1. AlSb (F-43m) with O on 1.56% of the Sb sites (2.7×10²⁰ cm⁻³), periodic array of neutral dopants, at the undoped r2SCAN+rVV10 lattice, site symmetry 3m, no spin-orbit coupling: r2SCAN (remark: not checked against measurements) calculated band gap Eg of the undoped host 1.469 eV
2. amorphous Ga-Zn-O with Ga:Zn = 1:1, Ga atom (with a share of the trapped electrons; neighbours O at 1.86, 1.97 and 2.11 Å; nearest metal Zn at 2.59 Å; 1.55 Å from the defect) at an O vacancy (charge 0; the missing O was bonded to 2 Ga and 1 Zn; nearest metals Ga at 1.6 Å, Zn at 1.7 Å, Ga at 2.8 Å, Zn at 3.0 Å and Ga at 3.2 Å): HSE06 ΔSCF on r²SCAN geometries (remark: not checked against measurements; a learned potential made the glass) Ga 2p core-level binding energy shift relative to the Ga average in the defect-free film -0.43 eV